First-principles data

Compound; Theory; Remark; Ir Hirshfeld charge (product) [e]
the gas-phase oxidative addition IrH(PF3)3 + NH3 → IrH2(NH2)(PF3)3; ωB97X-D3(BJ); "a species has a lower, rearranged form; the path may end in a higher isomer of the product; a species is a high-lying triplet, not what would really form"; -0.09
the gas-phase oxidative addition IrH(PF3)3 + HI → IrH2I(PF3)3; ωB97X-D3(BJ); -; -0.15